## thermal ALD of WSi$_2$ on Si-terminated tetragonal WSi$_2$(112) using WCl$_6$ and then SiH$_2$I$_2$, doses: 10 Pa for 2 s then 100 Pa for 10 s, with 5 s purges
a mean-field microkinetic model on rev-vdW-DF2 (worse than guessing on published processes) results
remark: this model missed its lab check; some by-products' volatility is assumed; saturation is unsure, as dense layers rebuild the surface; no growth of WSi2, with solid WCl3 favoured; that may be false, as this functional puts deposition too far uphill
net per-cycle Si growth at 200 °C: 0.00 atoms/nm²
net per-cycle W growth at 200 °C: 0.00 atoms/nm²

## plasma-free, thermal ALD of TiSi$_2$ on the Si-terminated (111) face of its C54 polymorph, dosing TiCl$_4$ before SiH$_3$Cl, doses: 10 Pa for 2 s then 100 Pa for 10 s, with 5 s purges
a mean-field microkinetic model on optB88-vdW//rev-vdW-DF2 (worse than guessing on published processes) results
remark: this model missed its lab check; some by-products' volatility is assumed; saturation is unsure, as dense layers rebuild the surface; self-limited growth
net per-cycle Si growth at 300 °C: 4.3 atoms/nm²
net per-cycle Ti growth at 300 °C: 2.1 atoms/nm²
net per-cycle Si growth at 400 °C: 4.6 atoms/nm²
net per-cycle Ti growth at 400 °C: 2.3 atoms/nm²

## thermal ALD of TaSi$_2$ on its own Si-terminated (10$\bar{1}$2) face with Ta(N(CH$_3$)$_2$)5 in the first half-cycle and SiH$_3$Cl in the second, doses: 10 Pa for 2 s then 100 Pa for 10 s, with 5 s purges
a mean-field microkinetic model on RPBE//rev-vdW-DF2 (worse than guessing on published processes) results
remark: this model missed its lab check; the model has no sink for the precursor's carbon, so any that stays limits growth; saturation is unsure, as dense layers rebuild the surface; no growth of TaSi2; that may be false, as this functional puts deposition too far uphill
net per-cycle Si growth at 100 °C: 0.00 atoms/nm²
net per-cycle Ta growth at 100 °C: 0.00 atoms/nm²
net per-cycle Si growth at 200 °C: 0.00 atoms/nm²
net per-cycle Ta growth at 200 °C: 0.00 atoms/nm²
net per-cycle Si growth at 300 °C: 0.00 atoms/nm²
net per-cycle Ta growth at 300 °C: 0.00 atoms/nm²